DFT results

Crystal  Symmetry  Theory  Result
La8MgGa2  Immm  DFT-r2SCAN  formation energy -0.23 eV/atom
Cr4MnAl  P4/mmm  DFT-r2SCAN  site-projected magnetic moment of Mn 3.65 Bohr magnetons; site-projected magnetic moment of Al -0.08 Bohr magnetons